crystal; space group; case; method; remark; result
YPd7; Fm-3m; Ta on the Y site, 1 out of 4; r2SCAN+SOC; doubtful; D(E) averaged from about 0.4 eV below to about 0.4 eV above E_F 0.947 states/eV per atom
CdAl2S3Se; P1; Cl on the Se site, 1 out of 5; DFT-r2SCAN; -; "unit-cell parameter a 5.730 Å; b-axis length 5.768 Å; c-axis lattice parameter 6.424 Å; average distance from the dopant site to its 3 nearest neighbors 2.555 Å; lattice volume change on a per-atom basis 1.409 %"
V8AlGe2; C2/m; (110) surface, 7.9 Å film; DFT-HSE06; -; work function Φ 3.92 eV
Ba4BiSe2; I41/amd; S on the Se site, 1 out of 8; DFT-PBEsol; -; substitution energy -0.14 eV